First-principles data

At the r2SCAN on r2SCAN+rVV10 geometries level, a freestanding (101)-oriented HfO₂ thin film 8 cation layers thick, cut from the ferroelectric orthorhombic Pca2_1 phase (slab at -1.5% equibiaxial strain, polar axis along [001], coverage of 1 OH⁻ (positive face) and 1 H⁺ (negative face) per 35 Å²) (remark: not checked against measurements; sensitive to the arrangement of H) shows a vacuum level at the polarization's positive face minus that at its negative face of 0.12 eV.

According to r2SCAN+rVV10, a freestanding (101)-oriented Hf₀.₅Zr₀.₅O₂ thin film 8 cation layers thick, cut from the ferroelectric orthorhombic Pca2_1 phase (1×2 slab, polar along c, layer-by-layer Hf/Zr ordering, each 74 Å² cell carrying 3 added OH⁻ on its positive face and as many H⁺ on its negative face) (remark: not checked against measurements; sensitive to the arrangement of H) has a vacuum level at the polarization's positive face minus that at its negative face of 1.01 eV and a change in ionisation energy from the bare film (from the bulk band edge, mean of both faces) of -0.73 eV.

According to LDA on r2SCAN+rVV10 geometries, a freestanding (001)-oriented ZrO₂ thin film 3 cation layers thick, cut from the ferroelectric orthorhombic Pca2_1 phase (polarization along c, 1 OH⁻ adsorbed on the positive surface and 1 H⁺ on the negative surface per 27 Å² cell) (remark: not checked against measurements; sensitive to the arrangement of H) has a vacuum level at the polarization's positive face minus that at its negative face of -0.18 eV.